Computed values

compound, system, method, remark, result
the gas-phase reaction MoCl5(NiPr2) → MoCl5 + NiPr2, -, a collision-limit estimate on PBE0-D3(BJ), not checked against measurements, log10 of an upper bound on the high-pressure rate constant in s⁻¹ at 200 °C 9.4; log10 of an upper bound on the high-pressure rate constant in s⁻¹ at 300 °C 11.3; log10 of an upper bound on the high-pressure rate constant in s⁻¹ at 400 °C 12.6
gas-phase reaction Si(CH3)3(OCH3) + SiH3OH → Si(CH3)3(OSiH3) + CH3OH, "second reactant: a molecular model of a lone silanol, in its smallest model; surface modeled: silica", r2SCAN-D4//ωB97X-D3(BJ), not checked against measurements, "Δ‡H at 298 K (singlet PES, referenced to separated reactants) 94.5 kJ mol⁻¹"